Calculated properties

compound	symmetry	theory	result
barium palladium iridium oxide Ba$_{2}$PdIrO$_{6}$	I4/m	r²SCAN	Ba-site V$_{zz}$ -4.95 ×10²¹ V/m²; asymmetry parameter η of the Ba EFG tensor 0.03; magnitude of C$_{Q}$(Ba) 28.2 MHz; highest zero-field quadrupole resonance frequency of the Ba nuclei 14.1 MHz
intermetallic Sc$_{4}$Pt$_{3}$Ga	R-3m	r²SCAN	Ga-site V$_{zz}$ -2.42 ×10²¹ V/m²; asymmetry parameter η of the Ga EFG tensor 0.00; magnitude of C$_{Q}$(Ga) 10.0 MHz; highest zero-field quadrupole resonance frequency of the Ga nuclei 5.00 MHz